- H-covered Si(110) with one adatom bound to each topmost Si, etch step (*Si)(*SiH)2SiF + H2O(g) → (*Si)(*SiH)SiF(OH) + *SiH2 (H2O breaking the Si-Si chain bond), simulation cell of 1.25 nm²: r2SCAN+rVV10 (remark: not checked against measurements) initial-state adsorption energy Ead (negative for binding) -0.23 eV, reaction energy from separated reactants to product -0.04 eV